NiCu4 (0 0 1) surface in C2/m, 5.4 Å film | GGA-PBE | average nearest-neighbor distance 2.473 Å | geometric slab thickness excluding atomic radii 4.134 Å | minimum distance between any two atoms 2.463 Å
GeBiSbTe4 in R3m | rev-vdW-DF2 | a-axis lattice constant 4.328 Å | cell parameter along the c axis 41.33 Å | density 6.788 g/cm³ | average nearest-neighbor distance 3.006 Å | average distance d_avg from Bi to the 6 nearest atoms 3.174 Å
In (indium), film with its surfaces parallel to the (001) planes, about 11 Å thick, with Al for the outermost In | GGA-PBEsol | vacuum work function 4.34 eV
Hg6Si2O7, substitutional Zn on the Hg site (Zn_{Hg}) (site 2 of 2) in a sheet, 8.33% Zn | GGA-PBE | z_max − z_min of the atomic positions 4.259 Å | avg. dopant–NN distance 1.813 Å | ΔA_atom/A_atom 0.626 %
ScSi2TaO8 in I-4m2 | r²SCAN | a-axis lattice constant 6.493 Å | cell parameter along the c axis 5.919 Å
ferroelectric lithium tantalate in R3c, neutral antisite Ta on the Li sublattice (Ta_{Li}), 40-atom cell, from the pure elements | PET-OMat-S (machine-learned potential) | E_f 3.65 eV
CdSnS2 in R3m, two-dimensional structure, 2 layers | PBE+D3 (remark: doubtful) | ionization energy 4.75 eV
Tl2O (thallium(I) oxide) in R-3m, two-dimensional structure, 3 layers | r2SCAN+rVV10 | computed energy gap 1.01 eV
Au4Ag, (001) film, about 7 Å thick ({110} on the underlying cubic axes) | r²SCAN | vacuum work function 4.96 eV
roquesite (copper indium sulfide), substitutional Pb on the Cu site (Pb_{Cu}), 1 in 8 | revPBE (remark: doubtful: it includes the strain energy of another functional's geometry) | substitutional energy 1.29 eV
Ag3Cu3AlSn in Pm, neutral Sn-site vacancy (V_{Sn}), 32-atom cell, from the pure elements | GGA-PBE (remark: doubtful) | E_f 1.06 eV
GeSb2Te4 in R3m, sheet, 1 layer | r2SCAN+rVV10 (remark: doubtful) | ionization energy 5.22 eV
Bi2Te3, sheet | PBE+D3(BJ) | electron affinity χ 4.52 eV
RhCo2 in P-6m2, substitutional Au on the Co site (Au_{Co}) (site 3 of 5), 12.5% Au | vdW-DF-C09 | average DOS within approximately ±0.4 eV of the Fermi level 1.171 states/eV per atom | spin polarization near the Fermi level -28.44 % | net μ_spin per cell 14.79 Bohr magnetons | maximum local spin moment 1.883 Bohr magnetons
IrCu in P4/mmm, neutral Ir vacancy, 32-atom cell | GGA-PBEsol | average DOS within approximately ±0.4 eV of the Fermi level 1.287 states/eV per atom
Al3InP3As in Amm2 | GFN1-xTB (tight binding) | formation energy referenced to the Amm2 phases of In4P3As and Al4P3As -140.5 meV per atom